At the hybrid DFT (HSE06) level, Sr3Cu2Ge3 in Cmcm shows a density of states N(E) averaged over approximately EF ± 0.4 eV of 0.405 states/eV per atom.

According to DFT (PBEsol), Ba2SiGe3 in Imm2 has a density of states N(E) averaged over approximately EF ± 0.4 eV of 0.486 states/eV per atom.

According to DFT (r2SCAN), the (100) surface of Fe3Al in I4/mmm (8.0 Å film) has a net magnetic moment μ of 1.85 μB/atom.

At the vdW-DF-cx level, LaPt (110) in Fm-3m, #225 (12.6-Å-thick slab) shows a density of states N(E) averaged over approximately EF ± 0.2 eV of 0.577 states/eV per atom.

According to DFT (r2SCAN), K_Sr (site 2 of 2) in BaSr2Cu in R3m, #160 (substitution level 1/14) has a lattice parameter a of 4.477 Å, a c lattice constant of 32.70 Å, an average nearest-neighbor distance at the 3-coordinate dopant site of 3.266 Å and a relative change in volume per atom of 0.691 %.

According to r2SCAN+D3(BJ)-ATM, Ag_Zn in beta-NaFeO2-type ZnGeN2 (substitution level 1/8) (remark: doubtful: it includes the strain energy of another functional's geometry) has a ΔE_sub of 3.84 eV.

According to DFT (PBEsol), Sn substituting for In in InAl5PAs5 in P3m1 (1 in 4) has a ΔE_sub of 0.96 eV.

At the OFR2 level, BaRhIrSn2 in P4/nmm shows a density of states N(E) averaged over approximately EF ± 0.4 eV of 0.677 states/eV per atom.